Calculated properties

| Compound | Symmetry | Method | Energy of formation [eV/atom] | measured |
|---|---|---|---|---|
| Sr₃Ca₂LuAlSn₅O₁₈ | P2₁/m | HSE06 | -2.38 | - |
| MgCd₃Si₄P₈ | P4̄ | HSEsol | -0.32 | - |
| Si₇P₈ | C2/m | HSE06 | -0.14 | - |
| K₂TaNbO₄ | P6̄m2 | r2SCAN | -2.32 | - |
| Li2Sn2Te3 | R-3m | HSE06+D3 | -0.65 | - |
| potassium tetrasilicate | C2/m | r2SCAN | -2.84 | K2Si4O9 (triclinic, P-1): formation enthalpy = -4315.8 kJ/mol (298 K) |
| Li₂MgCrRe₂B₆P₁₂ | P31m | HSE06 | -0.47 | - |
| indium oxyhydroxide | Pmn2₁ | r2SCAN+rVV10 | -1.63 | - |
| ZnPdO₃ | R3c | r2SCAN+rVV10 | -0.95 | - |
| Y₅N₃F₄ | R3̄m | r2SCAN+D4 | -2.97 | - |
| K₂Pb₃ThF₁₂ | P6̄ | r2SCAN | -3.23 | - |
| LuScTe₂ | P3̄m1 | r2SCAN | -1.32 | - |